PBEsol on HSE06 geometries run on monoclinic HfO2 in P21/c, S on O's site next to Zr on Hf's site, charge +1, spin 1/2, on the O site with 3 Hf at a mean 2.08 Å, about C1 symmetry, nucleus: O with 1 Zr at 2.06 Å and 2 Hf at 2.10 to 2.15 Å, 3.0 Å from the atom with the most spin (remark: this charge is never the stable one) finished: a_iso(¹⁷O) = -4.46 MHz, ¹⁷O anisotropic hfi parameter (A∥ − a)/2 = -4.07 MHz, eQV_zz/h at the ¹⁷O nucleus = 1.43 MHz, atomic spin population (Voronoi partitioning) = 0.029 electrons
HSE06 run on alpha-Al2O3 in R-3c, #167, complex formed by Al-site La and O-site C, charge -1, spin 1/2, about C1 symmetry, nucleus: O with 4 Al at 1.85 to 1.95 Å, 2.67 Å from the atom with the most spin finished: a_iso(¹⁷O) = -20.6 MHz, ¹⁷O anisotropic hfi parameter (A∥ − a)/2 = -3.61 MHz, eQV_zz/h at the ¹⁷O nucleus = 2.09 MHz, EFG asymmetry (Vxx − Vyy)/Vzz = 0.53, atomic spin population (Voronoi partitioning) = 0.025 electrons, integrated s spin density inside the atomic PAW sphere = 0.002 electrons